* rhombohedral Bi$_6$O$_8$Se (R$\bar{3}$): LAK computed band gap 2.33 eV